[r²SCAN+rVV10] amorphous Al41Ba30Hf29 oxide (remark: a learned potential made the glass): mass density (ρ) = 5.605 g/cc, tensile modulus = 79.7 GPa, cation coordination number (mean) = 5.60, average bond distance = 2.285 Å, energy of formation = -3.40 eV atom⁻¹
[r²SCAN with HSE06's shift] glassy aluminum yttrium titanium oxide (Y/(Al+Y+Ti) = 0.15, Ti/(Al+Y+Ti) = 0.11) (remark: a learned potential made the glass): calculated band gap energy by the Tauc method = 4.64 eV, RI at 633 nm = 1.809
[r²SCAN+rVV10] amorphous Ta44Si37Hf19 oxide (remark: a learned potential made the glass): mass density (ρ) = 5.893 g/cc, tensile modulus = 87.1 GPa, cation coordination number (mean) = 5.00, average bond distance = 1.872 Å, energy of formation = -3.10 eV atom⁻¹
[r²SCAN with HSE06's shift] glassy Se-Ge (8 at.% Ge, balance Se) (remark: a learned potential made the glass): RI at 1550 nm = 2.575
[r²SCAN+rVV10] glassy titanium bismuth oxide (Bi/(Ti+Bi) = 0.28) (remark: a learned potential made the glass): mass density (ρ) = 5.658 g/cc, tensile modulus = 92.1 GPa, cation coordination number (mean) = 5.80, average bond distance = 2.071 Å, energy of formation = -2.83 eV atom⁻¹
[r²SCAN+rVV10] amorphous Ge24Se46S30 (remark: a learned potential made the glass): mass density (ρ) = 3.522 g/cc, tensile modulus = 13.0 GPa, average CN = 2.48, average bond distance = 2.305 Å, energy of formation = -0.158 eV atom⁻¹
[r²SCAN with HSE06's shift] glassy Se-As (6 at.% As, balance Se) (remark: a learned potential made the glass; this method failed a lab check: Tauc gap, between like materials): calculated band gap energy by the Tauc method = 1.45 eV
[HSE06] glassy MgSiTaON (15.3 at.% Mg, 15.3 at.% Si, 8.7 at.% Ta, 46.7 at.% O and 14 at.% N) (remark: a learned potential made the glass): calculated Eg including tail states = 3.96 eV
[r²SCAN+rVV10] glassy SiAlON (25.5 at.% Si, 16.3 at.% Al, 23.3 at.% O and 34.9 at.% N) (remark: a learned potential made the glass): mass density (ρ) = 2.962 g/cc, tensile modulus = 188 GPa, cation coordination number (mean) = 4.09, average bond distance = 1.767 Å, energy of formation = -1.85 eV atom⁻¹
[r²SCAN with HSE06's shift] glassy SiCaON (38.5 at.% Si, 2 at.% Ca, 20.2 at.% O and 39.2 at.% N) (remark: a learned potential made the glass): calculated band gap energy by the Tauc method = 4.65 eV, RI at 633 nm = 1.882
[r²SCAN with HSE06's shift] glassy titanium hafnium strontium tantalum oxide (Hf/(Ti+Hf+Sr+Ta) = 0.31, Sr/(Ti+Hf+Sr+Ta) = 0.13, Ta/(Ti+Hf+Sr+Ta) = 0.07) (remark: a learned potential made the glass): calculated band gap energy by the Tauc method = 4.26 eV, RI at 633 nm = 2.162
[r²SCAN] amorphous Ni56B22Co22 (remark: a learned potential made the glass): mass density (ρ) = 8.340 g/cc, average CN = 12.0, average bond distance = 2.378 Å, energy of formation = -0.0296 eV atom⁻¹
[r²SCAN] glassy zirconium strontium oxide (Zr0.81Sr0.19O1.81) (remark: a learned potential made the glass): static dielectric constant ε0 = 20.9
[r²SCAN] amorphous In57Si30W13 oxide (remark: a learned potential made the glass): static dielectric constant ε0 = 12.3
[HSE06] glassy SiTaON (25.9 at.% Si, 10.1 at.% Ta, 38.4 at.% O and 25.6 at.% N) (remark: a learned potential made the glass): calculated Eg including tail states = 3.00 eV
[HSE06] amorphous Si63Al37 oxynitride with 21% N (remark: a learned potential made the glass): calculated Eg including tail states = 4.92 eV